Computed values

Y3PdAg2 (P4/mmm), (110) surface, 7.5 Å film | r2SCAN+SOC | density of states within about 0.2 eV of the Fermi energy: 0.812 states/eV per atom
tetragonal ordered Mg0.2Zn0.8Rh (No. 123) | DFT (PBEsol) (remark: doubtful: the average over energy may be far from the value at the Fermi level itself, and can even change the other way) | density of states within about 0.4 eV of the Fermi energy: 0.863 states/eV per atom